Crystal	Space group	Case	Functional	Tr(κph)/3 at T = 300 K from the phonon Boltzmann equation at the r2SCAN level, with one atomic species assigned a different mass [W/mK]	Largest eigenvalue of κ_lat (r2SCAN, phonon BTE, T = 300 K, one element's mass altered) [W/mK]	κ_lat along the lowest-conductivity axis (T = 300 K, BTE, r²SCAN, mass of one atomic species changed) [W/mK]	Lattice thermal conductivity anisotropy κ_max/κ_min at 300 K with one element's mass changed (BTE, r2SCAN)	r2SCAN BTE isotope-pure κph at T = 300 K, averaged over directions, with one element assigned a different mass [W/mK]	Average frequency-normalised phonon broadening at 300 K from Boltzmann transport in r2SCAN with a modified mass for one element [%]
PrSmO2Te	P4/nmm	temperature: 300, mass of: Te, mass: 209.0	Boltzmann equation in r2SCAN, with Te's mass set to 209	5.30	6.91	2.09	3.31	5.40	1.5
zircon-type yttrium vanadate	-	temperature: 300, mass of: Y, mass: 140.9	Boltzmann equation in r2SCAN, with Y's mass set to 140.9	8.30	9.71	7.60	1.28	8.31	2.0